{"formula": "Pt2OS", "sg": "P-4m2", "case": "gap: HSE06, wavelength: 218, period: 100, width: 30, height: 150", "xc": "Meep, on r2SCAN with the gap of HSE06", "wire-grid extinction ratio at 218 nm [dB]": 28.8, "wire-grid transmittance at 218 nm [%]": 37}